First-principles data

formula	symmetry	method	calculated E_gap [eV]
ordered Hf₀.₅Zr₁.₅C	Imm2, #44	r2SCAN	0.0